First-principles data

1. Rb2InBiI6 (Fm-3m): HSE06 computed E_g (direct) 0.851 eV, median optical transition energy 2.891 eV
2. Al3Fe5 (Cmmm, #65), uniaxial strain ε = -0.75% along [001]: PBEsol average volume per atom 11.1 Å^3/atom
3. monoclinic ferrocene (C10H10Fe): rVV10 average volume per atom 8.8 Å^3/atom
4. chalcopyrite zinc silicon phosphide, ε_biax = -0.8% in the (110) plane: GLLB-SC computed band gap 2.15 eV [experimental value: ZnSiP2 (chalcopyrite, I-42d): band gap = 2.13 eV (300 K, pseudodirect, undoped)]
5. Rb3SeTaTe3 (Cm, #8), Cm configuration, 47% heteroatomic pairs: HSE06 formation energy -0.99 eV per atom
6. Pd7Ti2 (C2/m, #12): PBEsol formation energy -0.32 eV per atom
7. Co2Ni2PdPt5 (P2/m, #10): LDA (VWN) computed band gap 0.00 eV
8. In3Se2S2 (C2/m): MACE-MPA-0 (machine-learned potential) modulus of rigidity (Hill average) 10.68 GPa, E_Hill 29.46 GPa, Poisson's ratio ν_H in the Hill approximation 0.378, longitudinal wave velocity of the polycrystalline aggregate 3.254 km s⁻¹, transverse sound velocity v_t of the polycrystalline aggregate 1.439 km s⁻¹, Θ_D (elastic) 163.1 K
9. As2N2NiSnTh2 (P-4m2, #115): MACE-MPA-0 (machine-learned potential) (remark: without LO-TO splitting) top zone-centre optical mode 508 1/cm
10. Co2Fe2Mn3 (R3m, #160): HISS (remark: doubtful: the run may have ended in a false, metastable or unconverged electronic or spin state) mean density of states in a window of roughly ±0.2 eV centred on E_F 0.678 states/eV per atom
11. CN2TaW2 (P3m1, #156): PET-OMat-S (machine-learned potential) modulus of rigidity (Hill average) 194.2 GPa, E_Hill 491.9 GPa, c11 629.7 GPa, c12 208.0 GPa, c13 196.4 GPa, c33 698.2 GPa
12. Fe5Ge2 (C2/m, #12), ferromagnetically ordered: vdW-DF-cx mean density of states in a window of roughly ±0.2 eV centred on E_F 0.856 states/eV per atom, electron spin polarization in an energy window around E_F -48.79 %, largest atomic spin magnetic moment 2.342 μB
13. Ag3PO4 (P-43m): HSEsol computed E_g (direct) 2.794 eV
14. cubic PTO: LDA (remark: doubtful) m_e* 0.66 m₀
15. BNZr2 (Cmcm, #63): r2SCAN mean density of states in a window of roughly ±0.2 eV centred on E_F 0.279 states/eV per atom, modulus of rigidity (Hill average) 128.7 GPa, E_Hill 320.6 GPa, Poisson's ratio ν_H in the Hill approximation 0.246, longitudinal wave velocity of the polycrystalline aggregate 7.560 km s⁻¹, transverse sound velocity v_t of the polycrystalline aggregate 4.389 km s⁻¹
16. AgAlSe2SiTe2 (C2, #5), C2 configuration, 33% heteroatomic pairs: PBEsol average volume per atom 27.2 Å^3/atom
17. dimanganese nitride (Mn2N) (P63/mmc, #194): PBEsol formation energy -0.48 eV per atom
18. TeO2 (Ima2), +4.5% shear strain between [001] and [100]: r2SCAN (remark: doubtful) directionally averaged hole effective mass (harmonic mean) 2.245 m₀
19. Cd3SeTe2 (C222, #21): PET-OMAD-S (machine-learned potential) formation energy -0.35 eV per atom
20. Bi2O6SrTi (R3, #146), at a pressure of 12 GPa: PBEsol (remark: doubtful) m_e* 0.83 m₀
21. Ca3Y (P4/mmm, #123): optB88-vdW (remark: doubtful: it includes the strain energy of another functional's geometry) formation energy 0.10 eV per atom
22. carbon dioxide (CO2) (P42/mnm, #136), at a pressure of 2 GPa: LDA m_e* 0.80 m₀
23. Ga3Al3As2Sb4 (P3m1): PET-OMat-S+D3(BJ) (machine-learned potential) min. optical phonon freq. at Γ (imag. as negative) 29.12 1/cm
24. RhC6N6H3 (P-31m), +1.2% biaxial strain in the (0001) plane: HSE06 m_e* 2.19 m₀
25. Hf3Sn (Pm-3n, #223): PET-OMat-S (machine-learned potential) min. optical phonon freq. at Γ (imag. as negative) 68.02 1/cm
26. Hf2Sn (I4/mmm, #139), (001) biaxial strain, ε_∥ = +3%, ε_⊥ = 0: HSE06 (remark: doubtful: the average over energy may be far from the value at the Fermi level itself, and can even change the other way) mean density of states in a window of roughly ±0.2 eV centred on E_F 0.310 states/eV per atom
27. NiOsPtRh (Pmmm, #47), (010) biaxial strain, ε_∥ = +3.6%, ε_⊥ = 0: MACE-MPA-0 (machine-learned potential) total energy per atom referenced to zero strain 60.32 meV atom⁻¹, ⟨σ_∥⟩ (tension positive) 17.39 GPa
28. AgAu2In2Pt (R3m, #160): PET-OMat-S (machine-learned potential) average volume per atom 22.0 Å^3/atom
29. AgAuInNi (F-43m, #216): BLYP average volume per atom 18.2 Å^3/atom
30. MnCo2Al2Ga2 (Fmm2): PBEsol crystal density 6.727 g cm⁻³, mean nearest-neighbour distance 2.418 angstrom, a 7.963 angstrom, lattice parameter b 7.967 angstrom, c lattice constant 11.40 angstrom
31. MgSc2Te4 (R-3m, #166): rev-vdW-DF2 m_e* 0.59 m₀
32. Cd6HgS3Te4 (R3m, #160): Stillinger-Weber (force field) bulk elastic modulus 48 GPa